* CsO3Cl (R3m, no. 160): GLLB-SC calculated smallest valence-to-conduction band gap at the same k-point 8.214 eV